Computed values

compound; symmetry; system; functional; remark; ⁷⁵As isotropic hfcc [MHz]; axial hyperfine interaction parameter b for ⁷⁵As (where A∥ = a + 2b) [MHz]
zinc-blende GaAs; F-43m; Mn on Ga's site, charge 0, spin 2, about C3v symmetry, nucleus: As with 3 Ga at 2.43 to 2.44 Å and 1 Mn at 2.52 Å, 2.52 Å from the atom with the most spin; DD-PBE0 on HSE06 geometries; "rough, as it's sensitive to the k-mesh; the isotropic part lacks core polarization"; 3.89; -11.0